Formula & Case & Method & Remark & Result \\
\hline
gaseous TiCl3(OAc)⁻ & doublet, anion of: (acetato)trichlorotitanium & ωB97X-D3(BJ) & - & Ti Hirshfeld charge 0.32 e; least positive chlorine partial atomic charge (Hirshfeld) -0.34 e; maximum Hirshfeld atomic charge q_max(Cl) -0.33 e; Hirshfeld charge on the acetato ligand -0.32 e; Hirshfeld spin density on Ti 0.90; minimum stockholder (Hirshfeld) spin population at an individual Cl atom 0.02 \\
interstitial H in amorphous In-Ga oxide (In:Ga = 3:1) & 180-atom sample no. 3, Fermi level at the conduction band minimum, against ½H2 & HSE06 (relaxed in HSE06) & a learned potential made the glass; the activation energy is too high, to judge by measurements & formation energy of the most stable site plus percolation barrier for migration, charge +1 -0.06 eV \\